Ni3PtAl4 in R3
functional: DFT (r2SCAN)
mean Bader atomic volume of nickel: 17.4 Å³
mean Bader atomic volume of platinum: 26.5 Å³
mean Bader atomic volume of aluminum: 5.7 Å³

ZnAg$_{5}$ in P$\bar{6}$2m
functional: DFT (r2SCAN)
mean Bader atomic volume of silver: 17.3 Å³
mean Bader atomic volume of zinc: 13.9 Å³

Pt$_{2}$Ni in P$\bar{3}$m1
functional: DFT (r2SCAN)
mean Bader atomic volume of nickel: 10.3 Å³
mean Bader atomic volume of platinum: 16.1 Å³

LaMgAg in P-6m2
functional: DFT (r2SCAN)
mean Bader atomic volume of lanthanum: 27.1 Å³
mean Bader atomic volume of magnesium: 14.2 Å³
mean Bader atomic volume of silver: 36.3 Å³

RbBa2PaS5 in Immm
functional: r2SCAN+rVV10
mean Bader atomic volume of rubidium: 32.0 Å³
mean Bader atomic volume of barium: 28.6 Å³
mean Bader atomic volume of protactinium: 18.2 Å³
mean Bader atomic volume of sulfur: 36.0 Å³

C$_{5}$H$_{8}$Cl$_{3}$GaN$_{2}$ in C2/c
functional: r2SCAN+rVV10
mean Bader atomic volume of nitrogen: 11.0 Å³
mean Bader atomic volume of hydrogen: 6.3 Å³
mean Bader atomic volume of gallium: 10.9 Å³
mean Bader atomic volume of carbon: 10.1 Å³
mean Bader atomic volume of chlorine: 33.9 Å³

NbK$_{5}$O$_{5}$ in C2/c
functional: DFT (r2SCAN)
mean Bader atomic volume of potassium: 19.8 Å³
mean Bader atomic volume of niobium: 10.8 Å³
mean Bader atomic volume of oxygen: 18.2 Å³

La4AgTe3 in P2/c
functional: r2SCAN+rVV10
mean Bader atomic volume of silver: 38.4 Å³
mean Bader atomic volume of lanthanum: 25.1 Å³
mean Bader atomic volume of tellurium: 42.1 Å³

AuFeLa$_{2}$N in P4/mmm
functional: DFT (r2SCAN)
mean Bader atomic volume of lanthanum: 21.7 Å³
mean Bader atomic volume of iron: 17.0 Å³
mean Bader atomic volume of gold: 31.1 Å³
mean Bader atomic volume of nitrogen: 13.0 Å³

tetragonal Heusler GaMnPt$_{2}$
functional: DFT (r2SCAN)
mean Bader atomic volume of platinum: 18.7 Å³
mean Bader atomic volume of manganese: 9.9 Å³
mean Bader atomic volume of gallium: 11.2 Å³

GaCoTlF$_{6}$ in C2
functional: r2SCAN+U
mean Bader atomic volume of thallium: 31.9 Å³
mean Bader atomic volume of cobalt: 9.6 Å³
mean Bader atomic volume of gallium: 6.5 Å³
mean Bader atomic volume of fluorine: 15.3 Å³

TlPdGaF6 in P312
functional: DFT (r2SCAN)
mean Bader atomic volume of thallium: 32.0 Å³
mean Bader atomic volume of palladium: 15.8 Å³
mean Bader atomic volume of gallium: 6.5 Å³
mean Bader atomic volume of fluorine: 15.3 Å³

Zn$_{2}$Au$_{2}$Ca$_{3}$As$_{4}$ in P$\bar{3}$m1
functional: DFT (r2SCAN)
mean Bader atomic volume of calcium: 14.0 Å³
mean Bader atomic volume of gold: 26.2 Å³
mean Bader atomic volume of zinc: 16.3 Å³
mean Bader atomic volume of arsenic: 28.7 Å³

SnAg$_{4}$Sr$_{2}$Sb$_{3}$ in P$\bar{4}$m2
functional: r2SCAN+rVV10
mean Bader atomic volume of strontium: 20.8 Å³
mean Bader atomic volume of silver: 23.0 Å³
mean Bader atomic volume of tin: 27.5 Å³
mean Bader atomic volume of antimony: 31.4 Å³

pseudobrookite TiFe$_{2}$O$_{5}$
functional: r2SCAN+U
mean Bader atomic volume of iron: 7.9 Å³
mean Bader atomic volume of titanium: 7.1 Å³
mean Bader atomic volume of oxygen: 13.8 Å³

InNb$_{6}$Ta in Pm$\bar{3}$
functional: DFT (r2SCAN)
mean Bader atomic volume of tantalum: 20.2 Å³
mean Bader atomic volume of niobium: 17.7 Å³
mean Bader atomic volume of indium: 21.5 Å³